With PBEsol, we obtain for a kink in the step along [010] on the (100) surface of NTi (No. 225) (unreconstructed, from the vicinal (21 -1 5) surface with kinks 10.5 Å apart and terraces 8.8 Å wide, the sort of kink that has 0.5 fewer N atoms than the crystal and its terraces would have) a relaxation-induced lowering of the kink energy ε$_k$ of 120 meV and a number of extra broken bonds per kink relative to the straight step (2.53 Å cutoff) of 1.

With PBEsol, we obtain for a kink in the B step (close-packed, with a triangular microfacet) on the (111) surface of Cu (No. 225) (modeled as a stepped and kinked (13 15 7) surface, not reconstructed, inter-kink distance = 8.8 Å, terrace width = 7.3 Å) a relaxation-induced lowering of the kink energy ε$_k$ of 30 meV and a number of extra broken bonds per kink relative to the straight step (3.03 Å cutoff) of 1.